First-principles data

harmonic transition-state theory on optB88-vdW//rev-vdW-DF2 gives SiH$_3$N(CH$_3$)$_2$* dissociation to SiH$_2$N(CH$_3$)$_2$* + H* over Cl-precovered (10.3 nm⁻²), Si-terminated C54-TiSi$_2$(111) (surface cell area 1.36 nm²) (remark: the same calculation in rev-vdW-DF2 missed its lab check on clean surfaces' barriers; the layer has a lower arrangement that the search missed; the surface itself rearranges; counts from the reactant's rearranged layer; the top may be too high, as its layer is in a higher form than the reactant's; may include a further rebuilding of the surface; may be too fast, as any rise to the separated fragments isn't counted) a log10(reaction probability per collision from the gas) at 300 °C, site blocking by the layer ignored of -14.2.
r2SCAN predicts that carbon substituting for silicon with added hydrogen close to the interface of SiO$_2$ with the (0001) and (000-1) faces of 4H-SiC (6.4 Å inside 4H-SiC from interface 2, SiO$_2$/4H-SiC on the (000$\bar{1}$) C face) (remark: one site in one model; the passivant doesn't stay bonded at the defect; this method missed its lab check) has a C–H bond length in charge state 0 of 1.100 Å, a harmonic-approximation C-H stretch wavenumber ν̃ at q = 0 of 2765 1/cm, a fundamental C-H stretch frequency (anharmonic), charge state 0 of 2458 1/cm, a harmonic C–²H stretching frequency, charge state 0 of 2030 1/cm and a C-D stretch frequency including anharmonicity, defect charge 0 of 1868 1/cm.
r2SCAN+rVV10 gives the etch step *NH + HBr(g) → Br (held as an anion, near the surface but with no covalent bond to it) + *NH-H (HBr splitting its H-Br bond) on GaN(10-10), with one NH2 on each top Ga and one H on each top N (0.99 nm² cell) (remark: not checked against measurements; a barrierless path may exist; a higher saddle may lie on the way; a lower path may exist; the saddle covers only a later part of the step; the saddle may be that of another motion) a ΔE‡ measured from the separated reactants of 0.55 eV and a ΔE‡_overall (maximum of E$_j$ − E$_i$ with state j after state i) of 2.23 eV.
PBE0-D3(BJ)/SMD//B3LYP-D4 predicts that the Ge–Ge bond-breaking reaction of N(CH$_3$)$_4$⁺/OH⁻ with Ge(OH)$_3$-GeH$_3$, a cluster model for germanium, in water (3 additional explicit water molecules, 1 M preassociated etchant, associative pathway) (remark: this method missed its lab check; ωB97M-V's barriers for Ge and SiGe are far above those from measured etch rates) has an activation free energy at 25 °C (largest rise from the reactants or any earlier minimum) of 66.0 kJ/mol and a log10 of the Eyring rate constant per bond (s⁻¹) at 25 °C and 1 M preassociated etchant of 1.2.
r2SCAN ΔSCF gives the N–H complex (N$_\text{P}$–H$_\text{i}$) in zinc-blende gallium(III) phosphide (charge -1, atom: P with 4 Ga at 2.33 to 2.41 Å, 2.8 Å from the defect) (remark: such values missed their lab check, which had only other elements; one k-point can split like atoms by about 0.3 eV) a P 2p XPS chemical shift relative to the defect-free host of -0.47 eV, a P 2p BE shift due to initial-state effects, relative to the perfect lattice of -0.44 eV and a core-hole screening component of the phosphorus 2p XPS chemical shift vs. the defect-free crystal of -0.03 eV.
transition-state theory with Eckart tunneling on r2SCAN-D4//ωB97X-D3(BJ) predicts that SiCl(CH$_3$)(NH$_2$)$_2$ + NH$_3$ → SiCl(NH$_2$)$_3$ + CH$_4$ (gas-phase protonolysis) (remark: the same calculation in ωB97M-V missed its lab check on rates) has a log10 of the high-pressure-limit rate constant (cm³ molecule⁻¹ s⁻¹) at 100 °C of -34.5, a log10 of the high-pressure-limit rate constant (cm³ molecule⁻¹ s⁻¹) at 200 °C of -30.5, a log10 of the high-pressure-limit rate constant (cm³ molecule⁻¹ s⁻¹) at 300 °C of -27.8 and a log10 of the high-pressure-limit rate constant (cm³ molecule⁻¹ s⁻¹) at 400 °C of -25.8.
RPBE on r2SCAN geometries predicts that solute Mn atoms in iridium dioxide [P4$_2$/mnm] (Δμ$_i$ ≤ 0 and vacancy E$_f$ ≥ 0 as the only bounds on the rich limits, no limits from other compounds) (remark: the same calculation in r2SCAN missed its lab check; this route is in doubt) has an equilibrium activation energy Q for diffusion via Ir vacancies in the Ir-rich limit, measured from its lowest-energy site of 5.94 eV and an O-rich equilibrium activation enthalpy of diffusion via V_Ir, with its most stable site as the zero of energy of 4.12 eV.
r2SCAN ΔSCF on r2SCAN+rVV10 geometries predicts that a surface Zn atom (bonded to 2 F and O, and to F of the adsorbate; 1.1 Å below the adsorbate-free surface's top heavy atom) beside reacted WF6 (split into F5W (on O and Zn) and F (on Zn)) on fluorinated w-ZnO(10$\bar{1}$0), 11.9 F nm⁻² (adsorbed at an areal density of 0.75/nm²) (remark: its lab check passed, but had no case like this; the surface is metastable, as it has a lower form; its calibration, in a metal, may not carry over; other products may be lower) has a binding energy E$_b$ of the zinc 2p3/2 level with respect to the vacuum level of the surface without adsorbates (calibrated to one measured line) of 1028.32 eV.
r2SCAN+rVV10 predicts that a Pca2_1 HfO$_2$ (101) slab in vacuum (10 cation layers) (polar axis along c, clean surfaces) (remark: not checked against measurements; it may have no barrier to the lower form; only metastable) has an effective CN in cation plane 1, counted from the surface toward which the polarization points of 5.3.
HSE06 ΔSCF on r2SCAN+rVV10 geometries gives a Sb atom (in ClHSSb; bonded to Cl and S, and to O of the surface) of the adsorbed product of the step O-SbCl2* + H2S → O-SbCl(SH)* + HCl (earlier: SbCl3 binds at O-H and loses Cl as HCl) on hydroxylated α-cristobalite SiO$_2$(101) (single silanols, 4.9 OH/nm²) (adsorbed at an areal density of 0.61/nm²) (remark: its lab check passed, but had no case like this; its calibration, in a metal, may not carry over; the product may have lower forms; less sure, as electrons probably drifted into a level that the hole pulls down) a binding energy E$_b$ of the antimony 3d5/2 level with respect to the vacuum level of the surface without adsorbates (calibrated to one measured line) of 536.54 eV.
r2SCAN predicts that N-decorated O vacancy near the interface of amorphous HfO$_2$ on amorphous InGaZn$_4$O$_7$ (1.0 Å deep in a-HfO$_2$, measured from interface 1) (remark: one site in one model; one charge is only metastable; includes a wider rearrangement of the stack; the same calculation in HSE06 missed its lab check) has a +5/+4 CTL referenced to the VBM of amorphous InGaZn$_4$O$_7$ of 1.48 eV.
rev-vdW-DF2 predicts that the reaction Ru(C6H6)(chd)* → Ru(cyclo[CH2CHCHCHCHCH])(C6H6)* + H* on Al-terminated RuAl(100) precovered with 16.1 H per nm² (1.61 nm² cell, chd: 1,3-cyclohexadiene) (remark: this method missed its lab check on clean surfaces' barriers; DFT didn't follow the whole path) has a transition-state energy relative to the adsorbed reactant of 1.94 eV.